Formula  Space group  System  expt.  Method  Computed E$_{g}$ [eV]
hexagonal La2O3  P-3m1  +3.6% shear strain between [0001] and [11-20]  unstrained La2O3 (P-3m1): band gap 6.0 eV (approximate)  GW (G₀W₀@r2SCAN)  5.62
KLu$_{2}$FeO$_{6}$  R-3  -  -  hybrid DFT (HSE06)  2.69
InAu$_{2}$AsS$_{4}$  P1  at 4 gigapascals  -  DFT (PBEsol)  0.45
WTi  Fd-3m  -  -  hybrid DFT (HSE06)  0.00